Simulation summary

Formula	Space group	Case	Method	Remark	Result
cubic YBi	Pm-3m	in the ScBi lattice	PBEsol	doubtful	mean Fermi velocity ⟨vF⟩ 3.619 10⁵ m/s
trigonal AgAuNiSn	P3m1	at p = 10 GPa	rSCAN	doubtful	mean Fermi velocity ⟨vF⟩ 6.434 10⁵ m/s
Pr2ZnSi	P4/mmm	-	rVV10+U	-	mean Fermi velocity ⟨vF⟩ 3.228 10⁵ m/s; spin polarization near the Fermi level -4.08 %; largest atomic spin magnetic moment 2.000 μB
orthorhombic PtNi	Pmmn	-	optPBE-vdW	doubtful	mean Fermi velocity ⟨vF⟩ 2.442 10⁵ m/s
tetragonal Ir3Au	I4/mmm	-	PBEsol	doubtful	mean Fermi velocity ⟨vF⟩ 3.920 10⁵ m/s
tetragonal V2PdLi	P4/mmm	-	HSE06	doubtful	mean Fermi velocity ⟨vF⟩ 4.435 10⁵ m/s
cubic Ti3Sn	Pm-3m	(110)-plane biaxial strain: -1.2%	WC	doubtful	mean Fermi velocity ⟨vF⟩ 1.863 10⁵ m/s
B2 CoSi	-	-	r2SCAN	-	mean Fermi velocity ⟨vF⟩ 2.560 10⁵ m/s; spin polarization near the Fermi level -65.54 %; largest atomic spin magnetic moment 0.943 μB
tetragonal YbPd2Pt	P4/mmm	(001)-plane biaxial strain: -1.6%	r2SCAN+D3(BJ)-ATM	-	mean Fermi velocity ⟨vF⟩ 0.728 10⁵ m/s; elastic strain energy 5.483 meV per atom; average of the two in-plane principal stresses (tension taken as positive) -3.134 GPa
hexagonal PtBi	P63/mmc	in the PtSb lattice	r2SCAN+SOC	doubtful	mean Fermi velocity ⟨vF⟩ 8.069 10⁵ m/s
L12 Ni3Sn	Pm-3m	+1% biaxial strain in the (001) plane	OFR2	-	mean Fermi velocity ⟨vF⟩ 1.477 10⁵ m/s; elastic strain energy 1.798 meV per atom; average of the two in-plane principal stresses (tension taken as positive) 2.590 GPa
orthorhombic TiSiC2	Pmm2	-	LDA	doubtful	mean Fermi velocity ⟨vF⟩ 4.538 10⁵ m/s
hexagonal Cu2SnSb	P-6m2	-	TPSS	doubtful	mean Fermi velocity ⟨vF⟩ 8.485 10⁵ m/s
cubic ZnIr2Ge	Fm-3m	-	LDA (VWN)	doubtful	mean Fermi velocity ⟨vF⟩ 3.502 10⁵ m/s
hexagonal ordered Hf0.5Zr0.5N	P-6m2	input structure in space group P3m1	r2SCAN	doubtful	mean Fermi velocity ⟨vF⟩ 4.725 10⁵ m/s
UAl3	Pm-3m	+2.25% uniaxial strain along [001]	r2SCAN	not the ground state; doubtful	mean Fermi velocity ⟨vF⟩ 3.978 10⁵ m/s
tetragonal Au2CuSb	P4/mmm	in the Au2CuBi lattice	r2SCAN	-	mean Fermi velocity ⟨vF⟩ 8.451 10⁵ m/s
cubic PdIn	Pm-3m	(110)-plane biaxial strain: +3.6%	r2SCAN	doubtful	mean Fermi velocity ⟨vF⟩ 10.56 10⁵ m/s
cubic YbPt	Pm-3m	-	WC	-	mean Fermi velocity ⟨vF⟩ 0.358 10⁵ m/s
RuPd3	Pm-3m	-	LAK	doubtful	mean Fermi velocity ⟨vF⟩ 3.314 10⁵ m/s
TaMoW2	Fm-3m	-	vdW-DF2	doubtful	mean Fermi velocity ⟨vF⟩ 7.454 10⁵ m/s
hexagonal CaAu2	P6/mmm	-	HSE06	doubtful	mean Fermi velocity ⟨vF⟩ 10.61 10⁵ m/s
alpha-Ti	-	-	HSE06	-	mean Fermi velocity ⟨vF⟩ 4.775 10⁵ m/s
tetragonal CaNi2Al	P4/mmm	-	LDA	doubtful	mean Fermi velocity ⟨vF⟩ 4.114 10⁵ m/s
cubic In2Si	Fm-3m	-	r2SCAN	-	mean Fermi velocity ⟨vF⟩ 9.170 10⁵ m/s
L12 FePd3	Pm-3m	at 5 GPa	r2SCAN-L	doubtful	mean Fermi velocity ⟨vF⟩ 2.972 10⁵ m/s
Cu3Au-type TiPt3	-	+1% [001] uniaxial strain	LDA	-	mean Fermi velocity ⟨vF⟩ 2.351 10⁵ m/s
orthorhombic TaMoIrRh	Pmmm	in the WMoIrRh lattice	PBEsol	doubtful	mean Fermi velocity ⟨vF⟩ 5.782 10⁵ m/s
cubic TiMo	Fd-3m	-	rev-vdW-DF2	doubtful	mean Fermi velocity ⟨vF⟩ 3.871 10⁵ m/s
SbBi3	Im-3m	-	LDA	doubtful	mean Fermi velocity ⟨vF⟩ 10.32 10⁵ m/s
CsCl-type MnPd	-	(111)-plane biaxial strain: -2%	PBEsol	not the ground state; doubtful	mean Fermi velocity ⟨vF⟩ 4.800 10⁵ m/s
Pd3Al	Cmmm	on the lattice of Ni3Al	HSE03	doubtful	mean Fermi velocity ⟨vF⟩ 6.232 10⁵ m/s